We ran DFT (PBEsol) on Ag3GeS4 (Pmn21) and found that its DOS near EF (about ±0.4 eV) is 0.558 states/eV per atom, its Voigt–Reuss–Hill shear modulus is 13.20 GPa, its Young's modulus (Voigt–Reuss–Hill average) is 37.18 GPa, its Poisson's ratio (Hill) is 0.408, its longitudinal acoustic velocity (polycrystalline average) is 4.099 km s⁻¹ and its shear sound speed (polycrystalline) is 1.616 km s⁻¹. We ran r2SCAN+SOC on a substitutional In impurity at the Si site in CsCl-type RuSi (Pm-3m, No. 221) (1 in 16) and found that its DOS near EF (about ±0.4 eV) is 0.138 states/eV per atom.